Relaxed structures from a DFT study of these cases:
- B on Si's site with added H near the interface of pseudomorphic Si0.75Ge0.25 on Si(001)
- B on Si's site near the interface of pseudomorphic Si0.75Ge0.25 on Si(001)

They can include metastable forms and reference structures, such as a clean host or a free molecule. Learned potentials proposed many of the starting structures, and made any amorphous part.

A periodic cell (BGe30HSi209, charge -1, net moment 1 μB), relaxed in r2SCAN:
241
Lattice="12.174 0 0 0 12.174 0 0 0 32.9198" pbc="T T T"
Si 7.915 0.6 0.689
Si 11.563 1.855 0.695
Si 3.039 3.033 0.713
Si 6.68 4.287 0.692
Ge 10.344 5.476 0.717
Si 1.83 6.685 0.712
Si 5.47 7.927 0.709
Ge 9.121 9.136 0.716
Ge 0.629 10.31 0.693
Si 4.269 11.566 0.718
Ge 0.017 0.028 2.091
Si 3.663 1.218 2.085
Ge 7.313 2.445 2.087
Si 10.972 3.635 2.109
Si 2.411 4.852 2.065
Si 6.109 6.11 2.059
Si 9.753 7.311 2.123
Si 1.234 8.482 2.112
Si 4.861 9.741 2.092
Si 8.477 10.981 2.091
Ge 4.254 5.499 3.444
Si 7.915 6.713 3.442
Si 1.869 0.612 3.473
Si 5.474 1.8 3.467
Si 9.168 3.032 3.481
Si 0.609 4.276 3.464
Si 11.585 7.896 3.48
Si 3.044 9.138 3.471
Si 6.677 10.357 3.466
Ge 10.312 11.571 3.501
Si 6.097 0.008 4.846
Si 3.619 7.322 4.847
Si 7.304 8.521 4.795
Si 10.981 9.713 4.834
Si 2.474 10.976 4.831
Si 9.729 1.247 4.898
Ge 1.219 2.437 4.876
Ge 4.878 3.63 4.883
Ge 8.539 4.882 4.859
Si 0.013 6.079 4.86
Si 7.899 0.646 6.231
Si 1.83 6.685 6.231
Ge 5.489 7.889 6.21
Ge 9.144 9.084 6.208
Ge 0.629 10.37 6.229
Si 4.271 11.618 6.209
Si 11.543 1.829 6.278
Si 3.041 3.052 6.293
Si 6.716 4.258 6.271
Si 10.392 5.468 6.256
Si 0.01 0.031 7.649
Si 3.671 1.228 7.63
Si 7.319 2.447 7.631
Si 10.967 3.655 7.646
Si 2.438 4.881 7.632
Si 6.093 6.061 7.632
Si 9.736 7.253 7.623
Si 1.219 8.501 7.59
Ge 4.894 9.789 7.609
Ge 8.551 10.98 7.62
Si 1.845 0.634 8.996
Si 5.496 1.856 8.991
Si 9.139 3.041 9.013
Si 0.622 4.27 9.011
Si 4.273 5.455 8.992
Si 7.922 6.653 8.98
Ge 11.567 7.919 9.01
Ge 3.017 9.146 9.007
Si 6.726 10.358 9.009
Si 10.388 11.579 9.031
Ge 6.146 0.029 10.39
Si 9.745 1.216 10.378
Si 1.263 2.455 10.367
Si 4.886 3.656 10.379
Si 8.505 4.859 10.373
Si 0.035 6.08 10.394
Ge 3.667 7.272 10.417
Ge 7.338 8.507 10.38
Si 10.965 9.766 10.419
Si 2.39 10.99 10.379
Si 7.98 0.623 11.814
Ge 11.6 1.799 11.76
Si 3.061 3.072 11.752
Si 6.701 4.264 11.76
Ge 10.338 5.531 11.764
Si 1.815 6.677 11.804
Si 5.521 7.871 11.787
Si 9.155 9.164 11.794
Si 0.621 10.347 11.777
Ge 4.238 11.586 11.76
Si 3.641 1.261 13.133
Si 7.338 2.46 13.132
Si 1.23 8.525 13.136
Ge 10.965 3.664 13.185
Si 2.453 4.867 13.16
Si 6.107 6.068 13.168
Si 9.728 7.365 13.181
Ge 4.918 9.718 13.167
Si 8.576 10.966 13.19
Si 0.009 12.128 13.177
Si 1.84 0.623 14.482
Ge 5.49 1.843 14.529
Si 9.103 3.075 14.546
Si 0.652 4.259 14.533
Si 4.269 5.486 14.534
Si 7.919 6.708 14.536
Si 3.055 9.072 14.515
Ge 11.567 8.002 14.583
Si 6.753 10.36 14.556
Si 10.4 11.522 14.589
Si 2.647 11.007 15.74
Ge 9.733 1.222 15.911
Ge 1.222 2.417 15.936
Si 4.873 3.688 15.924
Si 8.518 4.889 15.914
Ge 0.023 6.077 15.932
Si 3.654 7.294 15.925
Si 7.329 8.527 15.912
Si 6.112 12.165 15.916
Si 11.064 9.812 16.099
H 1.366 10.665 16.708
Si 7.899 0.593 17.31
Si 11.572 1.752 17.335
Si 3.067 3.081 17.3
Si 6.698 4.277 17.281
Si 10.335 5.447 17.3
Si 1.827 6.778 17.323
Si 5.487 7.927 17.266
Si 9.148 9.125 17.289
Si 4.297 11.582 17.29
B 0.347 10.278 17.478
Si 3.633 1.229 18.646
Si 7.29 2.437 18.643
Si 6.076 6.098 18.642
Si 1.106 8.685 18.555
Si 4.843 9.731 18.645
Si 12.164 11.986 18.572
Si 10.954 3.612 18.653
Si 2.421 4.912 18.651
Si 9.729 7.288 18.651
Si 8.502 10.933 18.661
Si 1.778 0.565 19.956
Si 5.465 1.825 20.006
Si 9.118 3.033 20.01
Si 0.599 4.261 20.002
Si 4.251 5.489 20.007
Si 7.899 6.694 20.007
Si 11.561 7.921 19.986
Si 2.972 9.15 19.957
Si 6.668 10.341 20.01
Si 10.338 11.548 20.002
Si 1.198 2.408 21.329
Si 3.614 7.327 21.334
Si 9.728 1.203 21.362
Si 4.854 3.654 21.362
Si 8.507 4.864 21.364
Si 12.164 6.094 21.353
Si 7.285 8.518 21.37
Si 10.933 9.727 21.368
Si 2.426 10.961 21.358
Si 6.073 12.172 21.367
Si 7.903 0.602 22.725
Si 11.555 1.823 22.715
Si 3.02 3.029 22.704
Si 6.682 4.256 22.725
Si 10.337 5.482 22.717
Si 1.812 6.698 22.717
Si 5.445 7.918 22.71
Si 9.112 9.126 22.733
Si 0.594 10.346 22.716
Si 4.246 11.566 22.725
Si 3.638 1.218 24.082
Si 7.293 2.429 24.084
Si 10.947 3.651 24.075
Si 2.419 4.862 24.068
Si 6.064 6.089 24.074
Si 9.724 7.299 24.087
Si 1.203 8.522 24.081
Si 4.855 9.74 24.083
Si 8.508 10.954 24.091
Si 12.162 12.171 24.08
Si 1.813 0.609 25.443
Si 5.465 1.824 25.443
Si 9.122 3.041 25.44
Si 0.597 4.261 25.439
Si 4.244 5.471 25.436
Si 7.894 6.691 25.44
Si 11.553 7.912 25.444
Si 3.03 9.131 25.443
Si 6.681 10.344 25.447
Si 10.338 11.566 25.446
Si 9.731 1.219 26.809
Si 1.208 2.437 26.805
Si 4.859 3.65 26.802
Si 8.507 4.864 26.802
Si 12.164 6.086 26.805
Si 3.64 7.3 26.797
Si 7.295 8.518 26.805
Si 10.947 9.739 26.807
Si 2.425 10.958 26.804
Si 6.074 12.172 26.806
Si 7.902 0.608 28.166
Si 11.559 1.83 28.17
Si 3.036 3.044 28.166
Si 6.684 4.256 28.167
Si 10.335 5.474 28.163
Si 1.819 6.696 28.165
Si 5.468 7.906 28.16
Si 9.121 9.131 28.168
Si 0.602 10.349 28.166
Si 4.249 11.565 28.17
Si -0.001 0.002 29.527
Si 3.646 1.221 29.532
Si 7.293 2.43 29.532
Si 10.95 3.654 29.535
Si 2.431 4.872 29.527
Si 6.074 6.082 29.526
Si 9.729 7.3 29.524
Si 1.216 8.524 29.527
Si 4.866 9.733 29.52
Si 8.515 10.959 29.529
Si 1.824 0.61 30.895
Si 5.47 1.827 30.901
Si 9.12 3.04 30.892
Si 0.611 4.265 30.891
Si 4.252 5.479 30.898
Si 7.899 6.696 30.883
Si 11.56 7.907 30.878
Si 3.049 9.125 30.89
Si 6.686 10.348 30.887
Si 10.347 11.573 30.885
Si 8.494 4.867 32.24
Si 0.018 6.098 32.248
Si 7.274 8.515 32.243
Si 10.952 9.736 32.222
Si 2.472 10.961 32.242
Si 9.741 1.219 32.26
Si 1.218 2.439 32.256
Si 4.856 3.653 32.264
Si 3.649 7.304 32.268
Si 6.085 12.171 32.259

A periodic cell (BGe30HSi209, charge -1, net moment 1 μB), relaxed in r2SCAN:
241
Lattice="12.174 0 0 0 12.174 0 0 0 32.9198" pbc="T T T"
Si 7.914 0.602 0.692
Si 11.563 1.857 0.697
Si 3.038 3.036 0.714
Si 6.68 4.289 0.694
Ge 10.344 5.477 0.719
Si 1.83 6.687 0.713
Si 5.471 7.929 0.71
Ge 9.122 9.138 0.717
Ge 0.629 10.312 0.694
Si 4.27 11.568 0.718
Ge 0.014 0.028 2.093
Si 3.661 1.218 2.085
Ge 7.311 2.445 2.088
Si 10.969 3.635 2.112
Si 2.408 4.853 2.068
Si 6.106 6.11 2.06
Si 9.75 7.311 2.125
Si 1.231 8.482 2.114
Si 4.858 9.741 2.092
Si 8.474 10.98 2.093
Ge 4.251 5.497 3.447
Si 7.912 6.709 3.445
Si 1.867 0.61 3.474
Si 5.471 1.798 3.469
Si 9.164 3.03 3.485
Si 0.605 4.275 3.469
Si 11.582 7.894 3.483
Si 3.042 9.135 3.473
Si 6.673 10.353 3.469
Ge 10.309 11.568 3.504
Si 6.092 0.004 4.849
Si 7.295 8.514 4.801
Si 10.975 9.709 4.838
Si 2.469 10.973 4.833
Si 9.723 1.243 4.902
Ge 1.216 2.433 4.878
Ge 4.872 3.626 4.887
Ge 8.533 4.878 4.864
Si 0.005 6.077 4.867
Si 3.614 7.318 4.851
Si 7.892 0.639 6.236
Si 1.825 6.679 6.235
Ge 5.481 7.88 6.22
Ge 9.136 9.077 6.212
Ge 0.624 10.363 6.231
Si 4.266 11.611 6.211
Si 11.541 1.822 6.278
Si 3.036 3.045 6.297
Si 6.71 4.251 6.277
Si 10.383 5.464 6.265
Si 3.665 1.218 7.633
Si 7.31 2.438 7.636
Si 10.965 3.646 7.647
Si 2.432 4.874 7.637
Si 6.082 6.048 7.643
Si 9.721 7.248 7.633
Si 1.212 8.495 7.594
Ge 4.886 9.782 7.614
Ge 8.54 10.97 7.624
Si 0.004 0.022 7.651
Si 1.84 0.62 8.999
Si 5.488 1.841 9
Si 9.138 3.029 9.01
Si 0.618 4.26 9.014
Si 4.263 5.435 9.008
Si 7.903 6.651 8.995
Ge 11.558 7.912 9.014
Ge 3.009 9.138 9.013
Si 6.715 10.35 9.018
Si 10.38 11.565 9.03
Ge 6.129 0.015 10.406
Si 9.735 1.2 10.373
Si 1.257 2.441 10.367
Si 4.869 3.628 10.4
Si 8.506 4.847 10.368
Si 0.03 6.072 10.396
Ge 3.663 7.263 10.422
Ge 7.312 8.504 10.406
Si 10.958 9.757 10.425
Si 2.381 10.978 10.389
Ge 11.594 1.772 11.744
Si 6.706 4.242 11.749
Si 7.973 0.61 11.815
Si 3.045 3.023 11.78
Ge 10.332 5.523 11.764
Si 1.813 6.668 11.802
Si 5.487 7.879 11.823
Si 9.145 9.157 11.799
Si 0.611 10.334 11.788
Ge 4.224 11.568 11.781
Si 7.327 2.443 13.133
Si 2.453 4.85 13.145
Si 6.128 6.05 13.144
Si 1.246 8.515 13.145
Si 3.594 1.206 13.187
Ge 10.95 3.635 13.16
Si 9.728 7.36 13.185
Ge 4.853 9.713 13.229
Si 8.559 10.956 13.195
Si 0.009 12.126 13.183
Ge 5.479 1.813 14.527
Si 9.096 3.064 14.542
Si 0.645 4.219 14.495
Si 4.299 5.449 14.492
Si 7.921 6.705 14.536
Si 1.817 0.506 14.573
Ge 11.574 8.019 14.576
Si 2.972 9.142 14.614
Si 6.733 10.354 14.559
Si 10.394 11.516 14.578
Si 3.736 7.286 15.837
Ge 9.711 1.21 15.91
Ge 1.217 2.393 15.909
Si 4.879 3.667 15.916
Si 8.525 4.886 15.909
Ge 12.161 6.036 15.864
Si 7.355 8.536 15.911
Si 6.051 12.132 15.93
Si 11.147 9.851 16.094
Si 2.222 10.877 16.071
Si 1.976 6.418 17.078
Si 7.863 0.581 17.3
Si 11.56 1.78 17.317
Si 3.082 3.005 17.282
Si 6.704 4.268 17.273
Si 10.339 5.456 17.303
Si 5.511 7.924 17.267
Si 9.196 9.158 17.265
B 0.582 10.427 17.275
Si 4.188 11.525 17.251
H 1.554 7.69 17.93
Si 0.049 12.018 18.507
Si 3.664 1.182 18.642
Si 7.299 2.434 18.636
Si 10.954 3.626 18.65
Si 6.097 6.095 18.631
Si 9.742 7.319 18.63
Si 4.857 9.743 18.627
Si 2.47 4.797 18.669
Si 1.038 9.047 18.692
Si 8.517 10.943 18.652
Si 1.79 0.595 19.95
Si 5.476 1.83 20
Si 9.123 3.044 20.004
Si 0.598 4.272 19.999
Si 4.273 5.497 20.003
Si 7.917 6.709 19.996
Si 11.549 7.984 19.988
Si 3.01 9.203 19.989
Si 6.682 10.348 19.998
Si 10.383 11.567 19.955
Si 9.753 1.208 21.337
Si 1.208 2.426 21.332
Si 0.013 6.132 21.325
Si 3.611 7.334 21.326
Si 6.089 0.006 21.361
Si 4.869 3.661 21.36
Si 8.52 4.88 21.353
Si 7.291 8.53 21.362
Si 10.924 9.77 21.376
Si 2.437 11.006 21.375
Si 7.925 0.611 22.709
Si 11.563 1.835 22.71
Si 3.033 3.046 22.703
Si 6.696 4.271 22.719
Si 10.355 5.507 22.694
Si 1.818 6.712 22.716
Si 5.45 7.929 22.699
Si 9.107 9.148 22.736
Si 0.602 10.365 22.715
Si 4.265 11.592 22.735
Si 12.169 0.014 24.082
Si 3.651 1.24 24.088
Si 7.31 2.44 24.071
Si 10.958 3.673 24.062
Si 2.426 4.876 24.067
Si 6.07 6.102 24.067
Si 9.733 7.315 24.077
Si 1.209 8.539 24.079
Si 4.862 9.751 24.079
Si 8.509 10.972 24.094
Si 1.822 0.624 25.443
Si 5.482 1.84 25.44
Si 9.133 3.058 25.43
Si 0.604 4.274 25.436
Si 4.252 5.485 25.433
Si 7.902 6.705 25.431
Si 11.558 7.925 25.44
Si 3.037 9.143 25.44
Si 6.684 10.358 25.447
Si 10.344 11.579 25.446
Si 6.077 0.011 26.806
Si 9.737 1.234 26.803
Si 1.214 2.45 26.803
Si 4.869 3.664 26.8
Si 8.512 4.878 26.796
Si 12.168 6.097 26.801
Si 3.646 7.312 26.796
Si 7.302 8.529 26.802
Si 10.953 9.75 26.805
Si 2.431 10.969 26.802
Si 7.907 0.619 28.163
Si 11.564 1.84 28.168
Si 3.044 3.055 28.163
Si 6.691 4.268 28.166
Si 10.34 5.483 28.16
Si 1.824 6.706 28.162
Si 5.475 7.916 28.158
Si 9.127 9.14 28.166
Si 0.608 10.358 28.164
Si 4.253 11.577 28.17
Si 0.002 0.01 29.526
Si 3.648 1.23 29.532
Si 7.296 2.439 29.53
Si 10.952 3.663 29.534
Si 2.435 4.881 29.525
Si 6.078 6.092 29.526
Si 9.732 7.308 29.523
Si 1.219 8.532 29.527
Si 4.869 9.742 29.519
Si 8.518 10.968 29.527
Si 1.825 0.616 30.895
Si 5.472 1.833 30.901
Si 9.122 3.045 30.892
Si 0.614 4.271 30.89
Si 4.255 5.486 30.897
Si 7.902 6.702 30.883
Si 11.562 7.913 30.877
Si 3.052 9.131 30.889
Si 6.69 10.355 30.885
Si 10.349 11.579 30.885
Si 8.494 4.871 32.241
Si 0.018 6.102 32.248
Si 7.275 8.521 32.244
Si 10.952 9.74 32.222
Si 2.472 10.965 32.242
Si 6.085 0.001 32.259
Si 9.741 1.223 32.261
Si 1.217 2.443 32.257
Si 4.856 3.658 32.265
Si 3.649 7.309 32.268

A periodic cell (BGe30HSi209, charge -2), relaxed in r2SCAN:
241
Lattice="12.174 0 0 0 12.174 0 0 0 32.9198" pbc="T T T"
Si 7.913 0.598 0.69
Si 11.561 1.854 0.696
Si 3.037 3.031 0.713
Si 6.678 4.286 0.692
Ge 10.341 5.474 0.719
Si 1.827 6.683 0.713
Si 5.468 7.925 0.71
Ge 9.119 9.134 0.716
Ge 0.627 10.307 0.694
Si 4.267 11.564 0.719
Ge 0.014 0.025 2.092
Si 3.66 1.216 2.086
Ge 7.311 2.443 2.087
Si 10.97 3.633 2.11
Si 2.409 4.849 2.066
Si 6.106 6.108 2.06
Si 9.75 7.309 2.125
Si 1.23 8.479 2.114
Si 4.858 9.739 2.094
Si 8.474 10.979 2.092
Ge 4.251 5.497 3.445
Si 7.912 6.71 3.443
Si 1.867 0.611 3.474
Si 5.471 1.798 3.468
Si 9.166 3.03 3.482
Si 0.607 4.274 3.464
Si 11.582 7.894 3.482
Si 3.042 9.136 3.473
Si 6.674 10.355 3.468
Ge 10.309 11.569 3.502
Si 6.094 0.005 4.847
Si 3.616 7.319 4.847
Si 7.301 8.518 4.795
Si 10.978 9.71 4.835
Si 2.472 10.974 4.831
Si 9.727 1.245 4.899
Ge 1.216 2.435 4.877
Ge 4.875 3.627 4.884
Ge 8.536 4.879 4.859
Si 0.009 6.076 4.861
Si 7.897 0.644 6.231
Si 1.827 6.682 6.232
Ge 5.487 7.887 6.211
Ge 9.142 9.081 6.21
Ge 0.627 10.368 6.23
Si 4.269 11.616 6.21
Si 11.54 1.828 6.279
Si 3.038 3.049 6.294
Si 6.713 4.255 6.273
Si 10.389 5.465 6.258
Si 3.668 1.225 7.631
Si 7.316 2.444 7.632
Si 10.964 3.652 7.647
Si 2.434 4.878 7.633
Si 6.09 6.057 7.634
Si 9.732 7.249 7.625
Si 1.216 8.498 7.591
Ge 4.891 9.787 7.611
Ge 8.548 10.978 7.622
Si 0.007 0.028 7.651
Si 1.843 0.632 8.997
Si 5.493 1.854 8.992
Si 9.137 3.038 9.014
Si 0.619 4.267 9.011
Si 4.271 5.451 8.993
Si 7.919 6.65 8.981
Ge 11.564 7.917 9.011
Ge 3.013 9.144 9.008
Si 6.723 10.355 9.011
Si 10.385 11.577 9.033
Ge 6.142 0.027 10.391
Si 9.742 1.213 10.38
Si 1.26 2.452 10.368
Si 4.883 3.652 10.38
Si 8.502 4.856 10.374
Si 0.033 6.077 10.395
Ge 3.664 7.268 10.418
Ge 7.336 8.503 10.381
Si 10.961 9.763 10.421
Si 2.388 10.987 10.38
Si 7.978 0.62 11.816
Ge 11.598 1.796 11.762
Si 3.059 3.069 11.753
Si 6.698 4.261 11.761
Ge 10.335 5.528 11.765
Si 1.813 6.674 11.805
Si 5.52 7.868 11.787
Si 9.152 9.161 11.797
Si 0.619 10.344 11.778
Ge 4.235 11.583 11.763
Si 3.637 1.26 13.136
Si 7.335 2.457 13.134
Si 1.227 8.522 13.137
Ge 10.962 3.661 13.187
Si 2.45 4.863 13.161
Si 6.104 6.064 13.168
Si 9.725 7.363 13.182
Ge 4.915 9.714 13.168
Si 8.572 10.963 13.191
Si 0.006 12.124 13.178
Si 1.838 0.617 14.484
Ge 5.488 1.841 14.531
Si 9.101 3.072 14.547
Si 0.649 4.256 14.535
Si 4.266 5.484 14.534
Si 7.916 6.705 14.536
Si 3.053 9.067 14.515
Ge 11.564 8.001 14.585
Si 6.749 10.357 14.558
Si 10.398 11.518 14.589
Si 2.648 11 15.736
Ge 9.732 1.218 15.912
Ge 1.219 2.413 15.937
Si 4.87 3.685 15.925
Si 8.516 4.886 15.915
Ge 0.02 6.074 15.933
Si 3.65 7.29 15.926
Si 7.325 8.524 15.912
Si 6.108 12.162 15.918
Si 11.061 9.81 16.103
H 1.365 10.664 16.716
Si 7.897 0.59 17.311
Si 11.569 1.749 17.337
Si 3.064 3.079 17.302
Si 6.696 4.274 17.282
Si 10.332 5.444 17.302
Si 1.824 6.777 17.325
Si 5.484 7.925 17.267
Si 9.146 9.122 17.289
Si 4.295 11.58 17.289
B 0.342 10.277 17.481
Si 3.63 1.225 18.646
Si 7.288 2.433 18.643
Si 6.073 6.096 18.642
Si 1.102 8.684 18.557
Si 4.84 9.729 18.645
Si 12.16 11.982 18.574
Si 10.952 3.609 18.654
Si 2.418 4.909 18.651
Si 9.727 7.285 18.651
Si 8.5 10.929 18.661
Si 1.775 0.564 19.956
Si 5.462 1.823 20.005
Si 9.115 3.031 20.01
Si 0.597 4.259 20.002
Si 4.248 5.487 20.008
Si 7.896 6.692 20.008
Si 11.559 7.918 19.986
Si 2.969 9.148 19.957
Si 6.666 10.338 20.01
Si 10.335 11.546 20.003
Si 1.196 2.406 21.33
Si 3.612 7.325 21.334
Si 9.726 1.201 21.363
Si 4.852 3.652 21.362
Si 8.505 4.862 21.364
Si 12.161 6.092 21.354
Si 7.282 8.516 21.37
Si 10.931 9.724 21.369
Si 2.423 10.959 21.358
Si 6.071 12.17 21.367
Si 7.901 0.6 22.725
Si 11.552 1.821 22.716
Si 3.018 3.028 22.705
Si 6.679 4.255 22.725
Si 10.335 5.48 22.718
Si 1.809 6.696 22.718
Si 5.442 7.915 22.711
Si 9.11 9.124 22.733
Si 0.592 10.344 22.717
Si 4.244 11.564 22.724
Si 3.636 1.216 24.082
Si 7.29 2.427 24.084
Si 10.944 3.649 24.076
Si 2.417 4.86 24.069
Si 6.062 6.087 24.074
Si 9.722 7.297 24.087
Si 1.201 8.52 24.082
Si 4.853 9.738 24.084
Si 8.506 10.951 24.09
Si 12.16 12.169 24.08
Si 1.812 0.608 25.443
Si 5.464 1.822 25.444
Si 9.12 3.039 25.44
Si 0.596 4.259 25.439
Si 4.242 5.469 25.436
Si 7.892 6.69 25.441
Si 11.551 7.91 25.444
Si 3.028 9.129 25.443
Si 6.68 10.343 25.448
Si 10.337 11.564 25.446
Si 9.729 1.216 26.809
Si 1.206 2.436 26.805
Si 4.857 3.648 26.803
Si 8.505 4.862 26.803
Si 12.162 6.084 26.806
Si 3.638 7.298 26.798
Si 7.293 8.516 26.806
Si 10.945 9.737 26.808
Si 2.423 10.956 26.805
Si 6.072 12.169 26.807
Si 7.9 0.606 28.166
Si 11.557 1.828 28.17
Si 3.034 3.043 28.167
Si 6.682 4.254 28.167
Si 10.333 5.472 28.164
Si 1.816 6.695 28.165
Si 5.466 7.904 28.16
Si 9.12 9.129 28.168
Si 0.6 10.347 28.167
Si 4.247 11.564 28.17
Si 12.171 0 29.528
Si 3.644 1.219 29.533
Si 7.291 2.429 29.532
Si 10.947 3.652 29.535
Si 2.429 4.871 29.528
Si 6.071 6.08 29.527
Si 9.726 7.298 29.524
Si 1.213 8.522 29.528
Si 4.863 9.731 29.522
Si 8.512 10.957 29.53
Si 1.822 0.608 30.895
Si 5.468 1.825 30.902
Si 9.118 3.038 30.892
Si 0.609 4.263 30.892
Si 4.25 5.478 30.9
Si 7.897 6.694 30.884
Si 11.558 7.905 30.878
Si 3.046 9.123 30.891
Si 6.684 10.347 30.888
Si 10.345 11.572 30.886
Si 8.492 4.865 32.24
Si 0.016 6.095 32.248
Si 7.272 8.513 32.243
Si 10.95 9.734 32.222
Si 2.47 10.959 32.242
Si 9.739 1.218 32.261
Si 1.216 2.437 32.257
Si 4.854 3.651 32.265
Si 3.646 7.302 32.269
Si 6.082 12.168 32.259
